[MACE-MPA-0 (machine-learned potential)] PuGe₂ [C2/c, #15], +0.75% uniaxial strain parallel to [001]: strain-induced change in total energy = 0.206 meV per atom, uniaxial tensile stress (negative in compression) = 0.309 GPa